Computed values

Crystal & Case & Functional & Remark & Result \\
\hline
homogeneous gas reaction in which Rh(CH$_2$CHCH$_2$)(CO)$_2$ and Si$_2$H$_6$ swap ligands to yield RhH(CO)$_2$ and CH$_2$CHCH$_2$SiH$_2$SiH$_3$ & - & PBE0-D3(BJ)//ωB97X-D3(BJ) & not checked against measurements; a lower saddle may exist & TS enthalpy at 298 K relative to separated reactants (singlet pathway, step 1 of 2) -7.4 kJ/mol \\
the gas-phase ligand exchange MoH2Cp2 + AlH3 → MoH3Cp + AlH2Cp & - & PBE0-D3(BJ)//ωB97X-D3(BJ) & not checked against measurements & TS enthalpy at 298 K relative to separated reactants (singlet pathway, step 1 of 2) 68.7 kJ/mol \\
the gas-phase reaction Hf(N(CH3)2)3Cp + SiH(NH2)3 → HfH(N(CH3)2)2Cp + Si(NH2)3(N(CH3)2) & second reactant: a molecular model of a hydride on nitride; surface modeled: silicon nitride & PW6B95-D3(BJ)//ωB97X-D3(BJ) & not checked against measurements & TS enthalpy at 298 K relative to separated reactants (singlet pathway, step 1 of 2) 15.8 kJ/mol \\
homogeneous gas reaction in which SiBr$_4$ and AlH(CH$_3$)$_2$ swap ligands to yield SiHBr$_3$ and Al(CH$_3$)$_2$Br & - & ωB97M-V//ωB97X-D3(BJ) & not checked against measurements & TS enthalpy at 298 K relative to separated reactants (singlet pathway, step 1 of 2) -4.0 kJ/mol \\
gas-phase oxidative addition of H2 to IrCl3 to form IrH2Cl3 & - & ωB97M-V//ωB97X-D3(BJ) & this method missed its lab check on activation energies; DFT didn't confirm the whole path; strong spin-orbit coupling is left out & TS enthalpy at 298 K relative to separated reactants (singlet pathway, step 2 of 2) -29.2 kJ/mol \\
the gas-phase ligand exchange Ni(CH2CHCH2)Cp + AlH3 → NiH(CH2CHCH2) + AlH2Cp & - & ωB97M-V//ωB97X-D3(BJ) & not checked against measurements & TS enthalpy at 298 K relative to separated reactants (singlet pathway, step 1 of 2) -7.8 kJ/mol \\
oxo-transfer reaction WO$_3$ + CO → WO$_2$ + CO$_2$ in the gas phase & - & PBE0-D3(BJ)//ωB97X-D3(BJ) & the same calculation in ωB97M-V missed its lab check on activation energies; DFT didn't confirm the whole path & TS enthalpy at 298 K relative to separated reactants (singlet pathway, step 1 of 2) -87.0 kJ/mol \\
gas-phase oxidative addition Rh(MeCp) + Si2H6 → Rh(MeCp)(SiH3)2 & - & ωB97M-V//ωB97X-D3(BJ) & this method missed its lab check on activation energies & TS enthalpy at 298 K vs. separated reactants (triplet path, step 2 of 2) -129.7 kJ/mol \\
the gas-phase ligand exchange Ir(acac)(CO)2 + BH3 → IrH(CO)2 + BH2OC(CH3)(CHC(CH3)(O)) & acac: acetylacetonate & r2SCAN-D4//ωB97X-D3(BJ) & not checked against measurements & TS enthalpy at 298 K relative to separated reactants (singlet pathway, step 2 of 2) -45.9 kJ/mol \\
gas-phase ligand exchange Ir(acac)(cod) + Si2H6 → IrH(cod) + CH3C(O)CHC(CH3)OSiH2SiH3 & acac: acetylacetonate, cod: 1,5-cyclooctadiene & PBE0-D3(BJ)//ωB97X-D3(BJ) & not checked against measurements & TS enthalpy at 298 K relative to separated reactants (singlet pathway, step 1 of 2) 8.6 kJ/mol \\
abstraction reaction RhCl(PF3)2 + SiH3 → Rh(PF3)2 + SiH3Cl in the gas phase & - & ωB97M-V//ωB97X-D3(BJ) & this method missed its lab check on activation energies; the saddle lies below the separated products; part of the path wasn't followed, so the barrier may be higher & transition-state enthalpy at 298 K (relative to the separated reactants, doublet path) -157.3 kJ/mol \\
gas-phase ligand-exchange reaction Rh(CH2CHCH2)3 + AlCl3 → Rh(CH2CHCH2)2Cl + Al(CH2CHCH2)Cl2 & - & r2SCAN-D4//ωB97X-D3(BJ) & not checked against measurements & TS enthalpy at 298 K relative to separated reactants (singlet pathway, step 1 of 2) -49.6 kJ/mol \\
gas-phase reaction Ru(C2H5)Cp(CO)2 + SiCl(OSiH3)3 → RuCpCl(CO)2 + Si(OSiH3)3(CH2CH3) & second reactant: a molecular model of a chloride; surface modeled: silica & PW6B95-D3(BJ)//ωB97X-D3(BJ) & not checked against measurements & TS enthalpy at 298 K relative to separated reactants (singlet pathway, step 1 of 2) 152.7 kJ/mol \\
homogeneous gas reaction in which MoO$_2$Br$_2$ and BCl$_3$ swap ligands to yield MoO$_2$BrCl and BBrCl$_2$ & - & PW6B95-D3(BJ)//ωB97X-D3(BJ) & not checked against measurements & TS enthalpy at 298 K relative to separated reactants (singlet pathway, step 1 of 2) 38.1 kJ/mol \\
gas-phase ligand exchange Ir(acac)(CO)2 + Zn(C2H5)2 → Ir(C2H5)(CO)2 + Zn(C2H5)(acac) & acac: acetylacetonate & r2SCAN-D4//ωB97X-D3(BJ) & not checked against measurements; DFT didn't confirm the whole path; the saddle lies below the separated products; part of the path wasn't followed, so the barrier may be higher & activation enthalpy ΔH‡ at 298 K relative to separated reactants (singlet pathway) 12.7 kJ/mol \\
gas-phase ligand exchange Pt(MeCp)(CH3)3 + AlH3 → PtH(CH3)3 + AlH2(MeCp) & - & r2SCAN-D4//ωB97X-D3(BJ) & not checked against measurements & TS enthalpy at 298 K relative to separated reactants (singlet pathway, step 1 of 2) -9.7 kJ/mol \\